Simulation summary

* Bi3SbSeTe5 (Cm), -1% equibiaxial strain in (100): PBE+D3(BJ) cell volume per atom 32.0 A^3/atom
* cesium tin(IV) iodide (Fm-3m), -1% strain applied along the [001] axis: PET-OMAD-S+D3(BJ) (machine-learned potential) (remark: without LO-TO splitting) highest phonon wavenumber at q = 0 (without LO–TO splitting) 168 cm^-1